Calculated properties

HSE06 run on Be₃CoO₄ (I4̄2m) finished: calculated band gap = 4.20 eV
MACE-MPA-0 (machine-learned potential) run on Ba₄PbHf₅O₁₅ (P4/mmm) (remark: without LO-TO splitting) finished: highest zone-center phonon = 740 cm-1